Computed values

Sr3Fe2GaO9 [P-3m1] / r2SCAN+U / iron site moment 3.27 μ_B
Ti2NiAl3 [P63/mmc] / r²SCAN / titanium site moment 0.91 μ_B / nickel site moment 0.25 μ_B
CaCoC2 [Cc] / r²SCAN / cobalt site moment 1.03 μ_B
NiPd7Cu4 [P-1] / r²SCAN / nickel site moment 1.20 μ_B
Ta4FeGe3 [I4/mcm] / r²SCAN / iron site moment 2.84 μ_B
MnNi9In2 [P4/mmm] / r²SCAN / manganese site moment 3.54 μ_B
ZnNi4O6 [Cmcm] / r2SCAN+U / zinc site moment -0.04 μ_B
SrInPuBr6 [P-31c] / r2SCAN+U / plutonium site moment 4.82 μ_B
Ba2MgAl [Imm2] / r²SCAN / aluminum site moment -0.05 μ_B
CsAmSe2 [R-3m] / r2SCAN+rVV10 / americium site moment 6.02 μ_B / selenium site moment -0.14 μ_B
Sr6Ca2La [P-1] / r²SCAN / lanthanum site moment 0.29 μ_B
CrBr2·2H2O [C2/m] / r2SCAN+U+rVV10 / chromium site moment 3.12 μ_B